At the r²SCAN level, an In atom (with a share of the trapped electrons; neighbours O at 2.05, 2.13, 2.26 and 2.32 Å; nearest metal In at 2.76 Å; 2.5 Å from the defect) at interstitial H (charge -1; as a hydroxyl; nearest metals In at 2.5 Å, In at 2.5 Å, In at 2.8 Å, Zn at 2.8 Å and In at 3.0 Å) in amorphous phase of InGaZnO4 (270 K/ps quench) (remark: such values missed their lab check, which had only other elements; a learned potential made the glass; metals trap two of the electrons, and in HSE06 such forms are almost never as stable as charge +1) shows a ¹¹⁵In C_Q of 271 MHz and an EFG tensor asymmetry of 0.84.